DFT results

Within PBEsol+DMFT, MnSeS (P3̄m1) (2 + 2 superlattice) is found to have a largest lasting magnetic moment of any d shell in the paramagnetic regime of 2.996 μ_B and a maximum instantaneous local moment of a d shell of 3.258 μ_B. Cr₃Cu (Pm3̄n) was studied in optB86b-vdW, where its average DOS within approximately ±0.4 eV of the Fermi level equals 1.135 states/eV per atom.